We ran PET-MAD-S 1.6 (machine-learned potential) on Li4La4SiGe5 (Cm) and found that its E_form is -0.80 eV per atom.
We ran GGA-PBE on the (001) facet of trirutile iron tellurate (film 17.9 angstroms in thickness) (remark: not the ground state) and found that its valence band maximum below the vacuum level is 5.51 eV.
When the (100) surface of alpha-cristobalite SiO2 (P41212) (5.0 Å film) is calculated with r2SCAN+rVV10, the valence band maximum below the vacuum level is 8.92 eV. Experiment gives SiO2 (amorphous) an ionisation energy of 9.4 eV.
We ran HSE06 on a sheet of SnBiSbTe4 and found that its calculated band gap is 0.93 eV.
We ran GGA-PBEsol on Al2CoRu (P4/mmm) and found that its average DOS within approximately ±0.2 eV of the Fermi level is 0.541 states/eV per atom and its Fermi velocity averaged over the Fermi surface is 4.101 10⁵ m/s.
When the (100) surface of TiNbGe2Si2 (C2) (4.3 Å film) is calculated with GGA-PBE, the γ_surf is 1.40 J/m2.
We ran r²SCAN on YLuO3 (C2/m) and found that its density is 7.868 g/cm³, its ⟨d_NN⟩ is 2.233 Å, its a-axis lattice constant is 13.19 Å, its b-axis lattice constant is 3.619 Å, its c-axis length is 6.268 Å and its cell angle beta (conventional cell) is 118.4 deg.
We ran PET-OMat-S (machine-learned potential) on TiTaAl4 (P2/m) (remark: without LO-TO splitting) and found that its maximum zone-center phonon frequency (no LO-TO splitting) is 349 1/cm.
When ZnCuMg (Imma) is calculated with GGA-PBE, the average DOS within approximately ±0.4 eV of the Fermi level is 0.255 states/eV per atom.
When WMoO4 (Cm) is calculated with PBE+D3(BJ), the E_form is -1.91 eV per atom.
When the (11-20) facet of ordered InP0.5Sb0.5 (P3m1) (film 4.4 angstroms in thickness) is calculated with PBE+D3 (remark: doubtful: it includes the strain energy of another functional's geometry), the γ_surf is 0.42 J/m2.
When a neutral carbon vacancy defect (site 1 of 3) in W2Zr2C3 (R3m) (28-atom simulation cell, with respect to the elemental phases) is calculated with SevenNet-l3i5 (machine-learned potential), the defect formation energy is 1.44 eV.
When a sheet of GeTe (Ibam) (2 layers) is calculated with rev-vdW-DF2, the cleavage energy E_cl is 0.17 J/m2.
When the (100) facet of ordered Mg0.5Zn0.5 (Pmmn) (film 6.2 angstroms in thickness) is calculated with GGA-PBE (remark: doubtful), the average DOS within approximately ±0.2 eV of the Fermi level is 0.348 states/eV per atom.
When monoclinic CoGe (C2/m) is calculated with PET-OMat-S (machine-learned potential), the E_form is -0.22 eV per atom.
When an ultrathin sheet of ordered In0.5Ga0.5Se0.5S0.5 is calculated with GGA-PBEsol, the E_form is -0.53 eV per atom.